HSE06+D3(BJ) gives an O vacancy with 2 N in place of 2 O beside it near the interface of amorphous HfO2 on monolayer WSe2 (z = 2.0 Å into amorphous HfO2, with z = 0 at interface 1) (remark: one site in one model; shallow levels aren't counted; the defect moves or rebonds away from this site; a nearby site is lower; a lower state of another sort isn't counted; includes a wider rearrangement of the stack) a thermodynamically stable charge state for a Fermi energy at the VBM of single-layer WSe2 of 1 e and an energetically favored charge state for a Fermi energy at the bottom of the conduction band of single-layer WSe2 of 0.00 e.